Within r²SCANh, CsK(ClO4)2 [P21/m] is found to have an optical permittivity ε_opt of 2.14, a lowest Γ-point optical vibrational wavenumber of 15 1/cm and a maximum phonon frequency ω_max at Γ (with NAC) of 1230 1/cm.
Ti2CuGe4 [Cmcm] was studied in DFT-r2SCAN, where its total magnetic moment per atom equals 0.00 μB per atom.
Within r²SCAN+rVV10, Ag2AsSe3 [Imm2] is found to have a formation energy from the elements of -0.08 eV/atom.
SmInS3 [Pmc21] was studied in DFT-r2SCAN (remark: 4f levels left out), where its theoretical E_gap equals 1.78 eV.
Within DFT-r2SCAN, Ca2TiRuO6 [P21/c] (remark: the magnetic order is undecided) is found to have a lowest energy among non-FM spin configurations, referenced to FM of 0.0 meV per magnetic atom.
Within r²SCAN+U, YCrO4F [P21/c] is found to have a total magnetic moment per atom of 0.00 μB per atom.
Within DFT-r2SCAN, SrVS3 [Cmc21] is found to have a formation energy from the elements of -1.54 eV/atom.
The (10-14) face of otavite (CdCO3) [R-3c] was studied in r²SCAN+rVV10, where its ionization potential equals 6.54 eV.
Within r²SCANh, Ag2HgSiSe2S2 [C2] is found to have a theoretical minimum direct band gap of 1.74 eV, a density of 5.76 g/cm3 and an E_compound − E_competing phases of 29 meV per atom.
LaRhGa6 [P4/mmm] was studied in DFT-r2SCAN, where its volume equals 18.7 Å3/atom.
Ba2Ni3N2 [Aea2] was studied in DFT-r2SCAN, where its spin polarization of the current (negative for minority spin) equals -11 %, its min. plasma freq. over all directions equals 0.65 eV, its ħω_p (largest principal component) equals 3.43 eV, its product of bulk resistivity and electron mean free path equals 34.4 10⁻¹⁶ Ω m², its ρλ figure of merit along the optimum axis equals 13.7 10⁻¹⁶ Ω m² and its ρ × λ (worst-case axis) equals 333.0 10⁻¹⁶ Ω m².
Zr3TlO [Cmcm] was studied in DFT-r2SCAN, where its total magnetic moment per atom equals 0.00 μB per atom.
Al4C3 [P63mc] was studied in DFT-HSE06, where its a-axis lattice thermal conductivity at 300 K (BTE, HSE06) equals 23.26 W/(m·K), its b-axis lattice thermal conductivity at 300 K (HSE06, phonon BTE) equals 23.26 W/(m·K), its phonon thermal conductivity along c at 300 K from Boltzmann transport calculations with the HSE06 hybrid functional equals 18.29 W/(m·K), its phonon mean-free-path at a normalised accumulated thermal conductivity of 0.5 at 300 K (Peierls–Boltzmann equation, HSE06) equals 40.4 nm, its average isotopically pure lattice thermal conductivity at 300 K (BTE, HSE06) equals 21.65 W/(m·K) and its HSE06-BTE ratio of four-phonon to total scattering for heat-conducting modes at T = 300 K equals 3.3 %.
HfMoMn [Imma] was studied in DFT-r2SCAN, where its highest magnetic moment on any atom equals 2.53 μB, its μ_0M_s equals 0.00 T, its absolute spin polarisation at the Fermi level equals 0.00 % and its lowest energy among non-FM spin configurations, referenced to FM equals -64 meV per magnetic atom.
VSiO3 [C2/c] was studied in DFT-r2SCAN, where its theoretical E_gap equals 2.05 eV.
Within DFT-r2SCAN, the Pr2Rh2Cu(11-1) surface [C2/c] is found to have a surface energy of 1.12 J/m2.
LaPd5 [P6/mmm] was studied in DFT-r2SCAN, where its density equals 10.08 g/cm3, its E_compound − E_competing phases equals -36 meV per atom, its cohesion energy equals 4.67 eV/atom and its DOS(E_F) equals 0.99 per eV per atom.
Nb4NiGe [I422] was studied in DFT-r2SCAN, where its elastic shear modulus equals 99 GPa and its Young's modulus equals 255 GPa.
Within isotropic Eliashberg theory in r²SCAN, alpha-MoSi2 [I4/mmm] is found to have a superconducting T_c within the isotropic approximation to Eliashberg theory of 0.0 K.
Sc2In4O9 [P-3c1] (temperature: 300) was studied in DFT-r2SCAN, where its maximum directional lattice thermal conductivity at 300 K from the Boltzmann transport equation with r2SCAN equals 10.20 W/(m·K), its average lattice thermal conductivity κ_L at 300 K without isotope scattering (Boltzmann transport equation, r2SCAN) equals 10.12 W/(m·K), its proportion of heat-carrying phonon scattering due to four-phonon interactions in an r2SCAN BTE calculation at 300 K equals 4.7 %, its r2SCAN BTE mean free path Λ_50 at 50% thermal conductivity accumulation at 300 K equals 124.7 nm, its r2SCAN-BTE κ_l ∥ a at 300 K equals 9.97 W/(m·K) and its κ_lat,b (300 K, BTE, r2SCAN) equals 9.97 W/(m·K).
Within r²SCAN+rVV10, K2GeSe3 [P-1] is found to have a volume of 30.7 Å3/atom.
Within DFT-r2SCAN, the (101) surface of Pd5GeSb [P4/mmm] is found to have a surface energy of 1.25 J/m2.
the Sc2SiCl2(0001) surface [R-3m] was studied in r²SCAN+D4, where its surface energy equals 0.09 J/m2.
the PdCu5Al2(113) surface [P-4m2] was studied in DFT-r2SCAN, where its surface energy equals 1.63 J/m2.
Within DFT-r2SCAN, the Zr3Mn4Ge4(001) surface [Immm] is found to have a surface energy of 1.82 J/m2.
LiTaTeO6 [R3] was studied in DFT-r2SCAN, where its r2SCAN full-QHA average linear CTE at 300 K equals 8.5 ppm/K, its percentage of the positive CTE contribution offset by negative-Grüneisen modes at 300 K (r2SCAN) equals 0.00 %, its min. directional CLTE (r2SCAN, 300 K) equals 0.7 ppm/K and its maximum coefficient of linear thermal expansion in any direction at 300 K (r2SCAN) equals 12.1 ppm/K.
Within DFT-r2SCAN, Zn2SiO4 [I-42d] is found to have a static ε_r of 8.9. In experiments on Zn2SiO4 (willemite), the static permittivity is 6.6 (ceramic, millimeter-wave frequency).
SrCaMn(PO4)2 [P-1] was studied in r²SCAN+U, where its compression modulus equals 80 GPa.
Within r²SCAN+rVV10, from the optical spectrum, InSnBi [I41md] is found to have a Drude plasma energy ħω_p of 1.75 eV.
Ce2Tc [Pnma] was studied in DFT-r2SCAN, where its volume equals 25.1 Å3/atom.
BaMgF4 [Cmc21] was studied in r²SCAN+rVV10, where its total magnetic moment per atom equals 0.00 μB per atom.
Within DFT-r2SCAN, PdAg3 [I4/mmm] is found to have a density of 10.76 g/cm3, an E_compound − E_competing phases of 0 meV per atom, a cohesion energy of 3.25 eV/atom and a DOS(E_F) of 0.26 per eV per atom.